Computed values

According to RPBE on rescaled rev-vdW-DF2 geometries, a single Ag-for-Ti substitution 4.7 Å under the terminating Si plane of C54 TiSi2(111) (axis convention a < b < c) (remark: the same calculation in rev-vdW-DF2 missed its lab check on pure metals; the clean surface is partly reconstructed) has an energy to replace one titanium atom with silver using the elemental solids as reservoirs of 3.41 eV.